At the r2SCAN+rVV10 level, RuO4 adsorbed on a full inhibitor layer of isopropanol (bound by iPrOH → C3H7O* + ½ H2; 5.0 per nm²) on clean (100) surface of TiN (1.78 nm² surface unit cell) shows a minimum O(molecule)–Ti(surface) distance of 1.73 angstrom, a h(Ru) of the precursor above the uppermost heavy atom of the unperturbed layer of -2.2 angstrom and a net molecular charge in the adsorbed state (Bader partitioning) of -1.88 e. According to binary-encounter-Bethe (BEB) theory on Hartree-Fock orbitals with an ωB97M-V threshold, gaseous HfI4 (name: hafnium tetraiodide) (remark: not checked against measurements; Hartree-Fock's electronic state may differ from DFT's) has a total EI cross section (70 eV) of 23.7 Å², a total EI cross section (100 eV) of 21.6 Å², a total EI cross section (200 eV) of 15.8 Å², a total EI cross section (500 eV) of 8.67 Å² and a total EI cross section (1000 eV) of 5.12 Å². At the binary-encounter-Bethe (BEB) theory on Hartree-Fock orbitals with an ωB97M-V threshold level, gaseous Ni(OH)2 (name: dihydroxonickel) (remark: not checked against measurements; Hartree-Fock's electronic state may differ from DFT's) shows a Maxwell-averaged electron ionisation rate coefficient ⟨σv⟩ at Te = 2 eV of 6.8e-17 m³/s, a Maxwell-averaged electron ionisation rate coefficient ⟨σv⟩ at Te = 3 eV of 7.2e-16 m³/s, a Maxwell-averaged electron ionisation rate coefficient ⟨σv⟩ at Te = 5 eV of 5.7e-15 m³/s and a Maxwell-averaged electron ionisation rate coefficient ⟨σv⟩ at Te = 10 eV of 3.5e-14 m³/s. According to ωB97X-D3(BJ), gaseous In(iPr-fmd)2⁻ (singlet, rearranged, anion of: bis(N,N'-diisopropylformamidinato)indium) has an E_ZPE of 11.726 eV.